- Ga3P2As in P3m1, neutral Ga interstitial, 48-atom cell, from the pure elements: MS0 (remark: doubtful: it includes the strain energy of another functional's geometry) defect formation energy 3.08 eV
- YScAl2N4 in C2/m, neutral missing nitrogen atom (next to 3 Al, 2 Sc and 1 Y), 32-atom host supercell, chemical potentials taken from the elemental phases: SevenNet-l3i5 (machine-learned potential) defect formation energy 4.09 eV
- HfTi3VN5 in Cm, neutral Ti vacancy (site 3 of 3), 30-atom cell, from the pure elements: r²SCAN (remark: doubtful: the cells may be in different spin or electronic states, so their differences needn't come from the stated change) defect formation energy 2.17 eV
- SrB2MnO6 in R-3, neutral missing oxygen atom, 40-atom host supercell, chemical potentials taken from the elemental phases: r²SCAN defect formation energy 2.78 eV
- TaNbAsP in Cc, neutral missing niobium atom (site 1 of 2), 32-atom host supercell, chemical potentials taken from the elemental phases: PET-OMat-S (machine-learned potential) defect formation energy 3.19 eV
- Ca4La in R-3m, neutral missing lanthanum atom, supercell size: 35 atoms, chemical potential limit: Ca-rich: PET-OMat-S (machine-learned potential) defect formation energy 1.25 eV
- Hf3Rh2In3 in P31m, neutral hafnium on the rhodium site, 48-atom host supercell, chemical potentials taken from the elemental phases: rev-vdW-DF2 (remark: doubtful: it includes the strain energy of another functional's geometry) defect formation energy 3.54 eV
- SnGe3Si6 in I-4m2, neutral Ge vacancy (site 1 of 2), 30-atom cell, from the pure elements: vdW-DF2 (remark: doubtful: it includes the strain energy of another functional's geometry) defect formation energy 2.62 eV
- Mg3CdSn2O8 in Imm2, neutral O vacancy (next to 1 Cd, 1 Mg and 2 Sn), 28-atom cell, from the pure elements: GGA-PBEsol defect formation energy 3.89 eV
- BaMg6Ga4 in P-6m2, neutral missing magnesium atom (12-fold site), 33-atom host supercell, chemical potentials taken from the elemental phases: rev-vdW-DF2 (remark: doubtful: it includes the strain energy of another functional's geometry) defect formation energy 0.58 eV
- ScCo2NiC in P4/mmm, neutral C-on-Ni antisite, 30-atom cell, from the pure elements: HSE (remark: doubtful: it includes the strain energy of another functional's geometry) defect formation energy 2.55 eV
- ScAl2Si in I-4m2, neutral missing scandium atom, 36-atom host supercell, chemical potentials taken from the elemental phases: GGA-PBEsol (remark: doubtful) defect formation energy 2.29 eV
- KNaHgTe2 in I-4m2, neutral missing potassium atom, 25-atom host supercell, chemical potentials taken from the elemental phases: SCAN+rVV10 (remark: doubtful: it includes the strain energy of another functional's geometry) defect formation energy 3.14 eV
- Cd3SeTe2 in Cm, neutral Se vacancy (site 2 of 2), 36-atom cell, from the pure elements: r²SCAN defect formation energy 3.10 eV
- Mg3Sn2ZnO6 in Pm, neutral O vacancy (next to 4 Mg), 24-atom cell, from the pure elements: MACE-MPA-0+D3(BJ) (machine-learned potential) defect formation energy 5.87 eV
- Zr6IrSb2 in P31m, neutral zirconium on the antimony site, 27-atom host supercell, chemical potentials taken from the elemental phases: HSE (remark: doubtful: it includes the strain energy of another functional's geometry) defect formation energy 3.45 eV
- Mg2Cu3Zn in P63/mmc, neutral Zn-on-Cu antisite, 36-atom cell, from the pure elements: HSE (remark: doubtful: it includes the strain energy of another functional's geometry) defect formation energy -0.11 eV
- BaIn2Sb in P4mm, neutral missing antimony atom, 32-atom host supercell, chemical potentials taken from the elemental phases: r2SCAN+SOC (remark: doubtful: it includes the strain energy of another functional's geometry) defect formation energy 1.90 eV
- CaPdAlSi2 in I-4m2, neutral missing palladium atom, 45-atom host supercell, chemical potentials taken from the elemental phases: vdW-DF-cx (remark: doubtful: it includes the strain energy of another functional's geometry) defect formation energy 2.28 eV
- BaAgAuSnSe4 in C2, neutral missing tin atom, 32-atom host supercell, chemical potentials taken from the elemental phases: r²SCAN defect formation energy 4.24 eV
- Au5Ag3In6Sn2 in Pmm2, neutral gold on the indium site (site 4 of 4), 32-atom host supercell, chemical potentials taken from the elemental phases: r²SCAN defect formation energy 0.62 eV
- TaMo3 in P4/mmm, neutral missing molybdenum atom (site 4 of 4), supercell size: 32 atoms, chemical potential limit: Ta-rich: r2SCAN+SOC (remark: doubtful: it includes the strain energy of another functional's geometry) defect formation energy 3.51 eV
- CaMg3O4 in Pmmm, neutral missing oxygen atom (site 2 of 3), 32-atom host supercell, chemical potentials taken from the elemental phases: DFT-LDA (remark: doubtful: it includes the strain energy of another functional's geometry) defect formation energy 7.04 eV
- Hg4Se3Te in Pmn21, neutral missing mercury atom (site 1 of 3), 32-atom host supercell, chemical potentials taken from the elemental phases: GGA-PBEsol (remark: doubtful) defect formation energy 1.87 eV
- RbK3Au2Sb2 in Pm, neutral missing antimony atom (10-fold site), 32-atom host supercell, chemical potentials taken from the elemental phases: SevenNet-l3i5 (machine-learned potential) defect formation energy 1.79 eV
- Ca2IrPt3Si4 in P-4m2, neutral Si vacancy (site 2 of 3), 30-atom cell, from the pure elements: HSE (remark: doubtful: it includes the strain energy of another functional's geometry) defect formation energy 1.45 eV
- V4W3 in I4/mmm, neutral vanadium on the tungsten site (8-fold site), supercell size: 35 atoms, chemical potential limit: V-rich: HSE (remark: doubtful: it includes the strain energy of another functional's geometry) defect formation energy 0.05 eV
- KPbP in P63mc, neutral phosphorus on the lead site, 24-atom host supercell, chemical potentials taken from the elemental phases: SevenNet-0 (machine-learned potential) defect formation energy -0.14 eV
- LiBa3Ru2O9 in P-3m1, neutral O vacancy (next to 1 Ru), 30-atom cell, from the pure elements: GGA-PBEsol defect formation energy 2.88 eV
- ZrRuPdGa in I-4m2, neutral missing ruthenium atom, 32-atom host supercell, chemical potentials taken from the elemental phases: PET-OMat-S (machine-learned potential) defect formation energy 1.11 eV
- PdAg3 in Pmmn, neutral silver on the palladium site, supercell size: 32 atoms, chemical potential limit: Pd-rich: PET-OMat-S (machine-learned potential) defect formation energy 0.27 eV
- W2SeTe3, neutral tellurium on the selenium site in a sheet, 36-atom host supercell, chemical potentials taken from the elemental phases: MACE-MPA-0 (machine-learned potential) defect formation energy 0.57 eV